DFT results

amorphous In-Ga oxide (In:Ga = 1:5), O atom (neighbours Ga at 1.86 Å (which has 4 O), Ga at 1.90 Å (4 O), In at 2.09 Å (5 O); 2.36 Å from the defect) at an O vacancy holding one H (charge +1; as H on metal; the missing O was bonded to 1 In and 2 Ga; nearest metals Ga at 1.7 Å, In at 2.1 Å, Ga at 2.3 Å, Ga at 3.2 Å and Ga at 3.4 Å)
functional: r2SCAN ΔSCF
remark: not checked against measurements; a learned potential made the glass; without the cell's charged background, about 0.2 eV higher per unit of positive charge
E$_B$(O 1s) − ⟨E$_B$(O 1s, defect-free film)⟩: 0.60 eV

free-standing rutile (P42/mnm) GeO$_2$(110) slab with 6 cation layers, 2×1, no adsorbates, 2 La_Ge + 1 V_O / 36 Å², dopants in the outermost cation layer
functional: LDA on r2SCAN+rVV10 geometries
remark: the same calculation in r2SCAN+rVV10 missed its lab check
segregation energy relative to the film center (negative if favorable): -1.028 eV per La

sapphire (Al$_2$O$_3$), nickel replacing aluminum (Ni$_{\mathrm{Al}}$), total magnetic moment 1 μB for q = 0 and 2 μB for q = -1
functional: r²SCAN
configuration-coordinate difference ΔQ between the q = 0 and q = -1 equilibrium geometries: 1.25 amu^½ Å
largest shift in atomic position between the relaxed 0 and -1 charge states: 0.14 Å

outward diffusion of N at the stepped Ru(10-15) surface, 1.0 N atoms/nm², from its most stable site up to 2.15 Å deep to that on the surface
functional: r2SCAN+rVV10 on rescaled rev-vdW-DF2 geometries
remark: the same calculation in rev-vdW-DF2 missed its lab check
effective barrier for the overall process, ZPE not included: 0.02 eV

a-InGaZnO (In:Ga:Zn = 1:3:6), O atom (neighbours Ga at 1.82 Å (which has 4 O), Zn at 1.91 Å (4 O), In at 2.17 Å (5 O); 2.77 Å from the defect) at interstitial H (charge -1; as H on metal; nearest metals In at 1.8 Å, Zn at 1.9 Å, Zn at 2.5 Å, Zn at 3.0 Å and Zn at 3.0 Å)
functional: LAK ΔSCF on r2SCAN geometries
remark: not checked against measurements; a learned potential made the glass; usually not the lowest form at this charge; without the cell's charged background, about 0.2 eV higher per unit of positive charge
E$_B$(O 1s) − ⟨E$_B$(O 1s, defect-free film)⟩: -0.35 eV

GaN, pair made of arsenic replacing nitrogen and beryllium replacing gallium (As$_{\mathrm{N}}$–Be$_{\mathrm{Ga}}$), Cs geometry, charge q = +1
functional: HSE06 at r2SCAN's lattice
remark: the structure may be metastable in r2SCAN; the structure changed as it relaxed
average Be–N bond length over 3 bonds to the defect Be: 1.697 Å

In diffusion along the coincidence interface of Cu(111) with N-terminated TiN(111), matched at 4:3 surface cells, rotated by 30°, TiN strained by -2.4% and -2.4%
functional: r²SCAN
remark: this method missed its lab check; an idealized interface
E$_m$(In_Cu–V_Cu) along [-101]: 0.87 eV
E$_m$(In_Cu–V_Cu) along [1-21]: 0.87 eV

oxygen transfer to the surface (MoO$_2$Br$_2$* → MoOBr$_2$* + O*) on tetragonal MoSi$_2$(112) with Si termination and an initial Si adatom density of 16.9 nm⁻², A = 1.24 nm²
functional: harmonic transition-state theory on optB88-vdW//rev-vdW-DF2
remark: the same calculation in rev-vdW-DF2 missed its lab check on clean surfaces' barriers; the layer has a lower arrangement that the search missed; the barrier may be too high, as the path starts above the reactants' lowest state; the surface itself rearranges; counts from the reactant's rearranged layer; the top may be too high, as its layer is in a higher form than the reactant's; may be too fast, as any rise to the separated fragments isn't counted
base-10 logarithm of the reactive sticking coefficient at 300 °C: 0.0

sandwich of non-crystalline Al$_2$O$_3$ between tungsten (110) slabs enriched in oxygen by 6.2 atoms per nm², O atom (bonded to 1 Si at 1.66 Å and 3 Al at 1.96 to 2.05 Å; bonded to the added Si; 3.2 Å into the amorphous Al2O3 from the electrode's outer plane) at Si on Al's site (3.1 Å into the amorphous Al2O3 from the electrode's outer plane) in a stack
functional: r2SCAN ΔSCF
remark: atoms' shifts narrowly missed their lab check; one small model of the interface; the stack has a lower, rebuilt form; includes a wider rearrangement of the stack; the shift's zero is unsure by a few tenths of an eV
O 1s BE shift (reference: mean peak position in defect-free amorphous Al$_2$O$_3$, 3–5.5 Å from the metal): 1.10 eV

HfSiO$_4$ (I4$_1$/amd, no. 141), pair made of nitrogen replacing oxygen and titanium replacing hafnium (N$_{\mathrm{O}}$–Ti$_{\mathrm{Hf}}$), charge 0, spin 1/2, about Cs symmetry, nucleus: O with 1 Si at 1.62 Å and 2 Hf at 2.11 to 2.26 Å, 2.84 Å from the atom with the most spin, mean of 2 alike
functional: HSE
remark: the sign means little, as η is near 1
quadrupolar coupling constant χ of oxygen-17: -2.77 MHz
η$_Q$: 0.98

hydroxylated α-cristobalite SiO$_2$(101) (single silanols, 4.9 OH/nm²), reaction O-SiHCl2* + O → O-SiCl2* + OH (hydrogen abstraction by a radical; following O-H* + SiHCl3 → O-SiHCl2* + HCl; the grafted Si is bonded to one O of the surface), simulation cell of area 1.63 nm²
functional: rev-vdW-DF2//r2SCAN+rVV10
remark: not checked against measurements
net energy change from isolated reactants to isolated products at the most favorable site examined: -0.73 eV

nitrogen substituting for oxygen in amorphous gallium zinc oxide with Ga:Zn = 1:2, averaged over sites, E$_F$ = CBM, ½N$_2$ and ½O$_2$ references
functional: HSE
remark: a learned potential made the glass; not checked against measurements, and a related check on crystals missed; a single hole may be bound too weakly
energy of formation for charge state 0: 4.59 eV

HfSi2 (Cmcm), C49 structure, axes c < a < b, in tension along [001], other stresses relaxed
functional: r²SCAN
Young's modulus E in the linear elastic regime: 254 GPa

reaction Mo((CH3)3CN)2Cl2* → Mo(CH3C(CH2)(CH3)N)((CH3)3CN)Cl2* + H* on Mo(110) precovered with 2.3 (CH3)3CN per nm², A = 1.75 nm²
functional: harmonic transition-state theory on r2SCAN+rVV10//rev-vdW-DF2
remark: the same calculation in rev-vdW-DF2 missed its lab check on clean surfaces' barriers; may be too fast, as any rise to the separated fragments isn't counted
log₁₀ of the reaction probability per gas-surface collision at 300 °C, without blocking by the layer: 0.0

non-crystalline GeSe, reaction Ge-Ge + H2S → Ge-SH + H-Ge of one molecule with one Ge-Ge bond, at one representative 2.72 Å bond, attacked Ge coordinated to 2 Se and 1 Ge, leaving Ge coordinated to 2 Se and 2 Ge at 114°, 115° and 127° to that bond
functional: r2SCAN+rVV10
remark: a learned potential made the glass; other bonds change too; includes a lasting rearrangement of the glass
zero-point vibrational energy correction for the pre-reactive complex with respect to the separated molecule and glass: 0.07 eV
ZPE-corrected minus uncorrected reaction energy (both measured from the free gas and the empty glass): 0.04 eV

hydroxylated (111)-oriented MgO slab with 13.1 bridged OH groups per nm², Zn atom (bonded to 2 C, and to O of the surface) of intact adsorbed ZnEt2, surface coverage 1.09 nm⁻²
functional: PBEsol ΔSCF on r2SCAN+rVV10 geometries
remark: not checked against measurements
Zn 2p3/2 CLS relative to Zn with 2 C neighbors in gaseous Zn(C2H5)2: -3.72 eV

InP, pair made of nitrogen replacing phosphorus and a phosphorus-on-indium antisite (N$_{\mathrm{P}}$–P$_{\mathrm{In}}$), 0 charge state, C_3v configuration
functional: HSE06 at r2SCAN's lattice
remark: further local modes may be missing
mean N–In distance over 3 neighbors of the defect N atom in a 64-site cell with one k-point: 2.103 Å
mean P–P distance (defect P to 3 neighbours, 64-site cell, 1 k-point): 2.275 Å

Ni$_2$Al$_3$ (P-3m1, no. 164), O at a vacancy of Ni near Ni on Al's site, replacing one 1a Al atom
functional: GGA-PBEsol
remark: not checked against measurements; it's magnetic in only some functionals
formation energy relative to that of off-center O on Al's site, at the 1a Al site: -1.23 eV

solid Ca(C9H10BN6)2 (C9H10BN6 has SMILES c1cnn([BH-](n2cccn2)n2cccn2)c1), molecular crystal, space group P21/c, 4 formula units per primitive cell, hypothetical packing copied from the Sr analogue
functional: rev-vdW-DF2
lowest non-acoustic phonon frequency at the Gamma point: 19 cm-1

β-ZrF4(100) with one added ZrF4 unit, reaction Zr* + 4 F* + 3 Hacnac(g) → ZrF(acnac)3(g) + 3 HF(g) (acnac = 4-iminopent-2-en-2-olate) at the added Zr atom (originally bonded to 6 F), 1.54 nm² cell
functional: RPBE//r2SCAN+rVV10
remark: r2SCAN+rVV10 missed its lab check on which materials etch
overall energy of reaction per atom etched: 1.46 eV

Sb$_2$Te$_3$ (R-3m, no. 166), tetradymite structure, tensile loading in the [2-1-10] direction, all other stress components relaxed to zero
functional: rev-vdW-DF2
remark: past the first instability in r2SCAN+rVV10
true stress at 22.5% elongation: 6.12 GPa
true stress at 23.8% elongation: 6.06 GPa
true stress at 25% elongation: 5.90 GPa

wurtzite AlN (P63mc), Pd on Al's site, charge +2, spin 1/2, about Cs symmetry, nucleus: Al with 4 N at 1.86 to 1.95 Å, 3.21 Å from the atom with the most spin, mean of 2 alike
functional: HSE
remark: the isotropic part lacks core polarization
isotropic ²⁷Al HFCC: 7.33 MHz
axial part b of the aluminum-27 hyperfine interaction (A∥ = A$_{iso}$ + 2b): 1.06 MHz

BN(10-10) surface (P6$_3$/mmc, no. 194), layered hexagonal structure, 17.3 Å slab, cut between atomic planes 1.44 Å apart, with B and N outermost on both sides, reconstructed in a cell of 2.50 × 13.05 Å, for the B atom 0.17 Å below the outermost atom
functional: r2SCAN+rVV10
remark: the clean faces are a reconstruction, which may need heat to form; may depend on the slab's thickness; the slab may have begun to change phase, so it may depend on the thickness
Bader charge: 2.26 e
d$_{min}$(B-N): 1.454 Å

clean TiN(100) surface, surface Ti atom (bonded to 5 N and H, and to Si of the adsorbate; 0.1 Å below the adsorbate-free surface's top heavy atom) beside the adsorbed product of the step Si2H6 → SiH3* + SiH3*, surface coverage 0.86 nm⁻²
functional: PBEsol ΔSCF on r2SCAN+rVV10 geometries
remark: its lab check passed, but had no case like this; its calibration, in a metal, may not carry over; the product may have lower forms
Ti 2p3/2 core-level binding energy (CLBE, Fermi-level reference, aligned to one measured peak): 454.83 eV

near-interface Ge vacancy in pseudomorphic Ge on Si(001), 0.7 Å into the Ge from interface 1, at a site bonded to 2 Ge + 2 Si
functional: HSE
remark: one site in one model; this method missed its lab check
ε$_{vert}$(0→-1) − E$_V$(Ge): 0.13 eV
reorganization energy in the final charge state, q = 0 → -1: 0.12 eV
ε$_{vert}$(-1→0) − E$_V$(Ge): -0.11 eV
reorganization energy in the final charge state, q = -1 → 0: 0.12 eV
configuration-coordinate difference ΔQ between the 0 and -1 charge states: 3.1 amu^½ Å

TaCl$_5$ + PH$_3$ → Ta(PH$_2$)Cl$_4$ + HCl (gas-phase protonolysis)
functional: ωB97M-V//ωB97X-D3(BJ)
remark: this method missed its lab check on activation energies
H(TS) − H(separated reactants) at 298 K on the singlet (S = 0) surface: 92.5 kJ/mol

amorphous SrTiO$_3$ with one added Mo atom, q = +2, E$_F$ = E$_g$/2 above the VBM, average of the lowest-energy sites of all cells
functional: r2SCAN+rVV10 on r2SCAN geometries
remark: not checked against measurements; a learned potential made the glass; charge or spin leaves the guest in some cells
E$_{sol}$ (ref. bulk Mo): 0.46 eV
E$_{sol}$ vs. isolated Mo atom: -5.53 eV

amorphous In-Ga oxide (In:Ga = 3:1), O atom (bonded to 3 In and 1 Ga; 3.88 Å from the defect) at interstitial H (charge -1; as a hydroxyl; nearest metals Ga at 2.7 Å, Ga at 2.7 Å, In at 2.8 Å, In at 2.8 Å and Ga at 3.2 Å)
functional: r²SCAN
remark: such values missed their lab check; a learned potential made the glass; metals trap two of the electrons, and in HSE06 such forms are almost never as stable as charge +1; includes a lasting rearrangement of the glass
¹⁷O quadrupolar coupling constant C_Q: 2.47 MHz
asymmetry parameter η of the electric field gradient tensor: 0.45

non-crystalline LaAlO$_3$, one He atom, lowest-energy interstitial site of one cell, centre 2.38 Å from the nearest pristine host atom, shortest contact with the host He···O 2.55 Å
functional: rev-vdW-DF2 on r2SCAN+rVV10 geometries
remark: not checked against measurements; a learned potential made the glass
gas insertion energy E$_{ins}$ (w.r.t. the free gas, negative for binding): 0.19 eV

reaction ScCp3* → ScCp2* + (Cp)* on Al/Sc-terminated Al3Sc(111) precovered with 6.9 CH3 per nm², A = 2.03 nm²
functional: r2SCAN+rVV10//rev-vdW-DF2
remark: the same calculation in rev-vdW-DF2 missed its lab check on clean surfaces' barriers; the surface itself rearranges; the layer rearranges into a higher form than its reference, and a lower one may exist; any barrier to entering the layer is left out; only an estimate, as no saddle converged
apparent activation energy relative to the gas-phase reactant: 0.25 eV

amorphous indium zinc oxide with an atomic In:Zn ratio of 2:1, O atom (bonded to 4 In; 3.36 Å from the defect) at an O vacancy (charge 0; the missing O was bonded to 3 In; nearest metals In at 1.7 Å, In at 2.3 Å, In at 2.5 Å, In at 3.0 Å and In at 3.2 Å)
functional: HSE06 on r2SCAN geometries
remark: such values missed their lab check; a learned potential made the glass; the structure isn't a minimum in HSE06
¹⁷O quadrupolar coupling constant C_Q: 2.79 MHz

nitrogen-doped polar orthorhombic Hf$_{0.5}$Zr$_{0.5}$O$_2$ (space group Pca2_1), N on 3.12% of anion sites, compensating V_O on 1.56% of O sites, (111) film, in-plane biaxial strain 0%, a single quasi-random Hf$_{16}$Zr$_{16}$O$_{61}$N$_2$ configuration, best (lowest) unconstrained path found for reversing P in 32 f.u.
functional: GGA-PBEsol
remark: not checked against measurements
polarization switching barrier: 43.0 meV per formula unit